DFT results

At the GGA-PBEsol level, ilmenite-type ZnGeO₃ shows a computed minimum direct energy gap of 2.558 eV.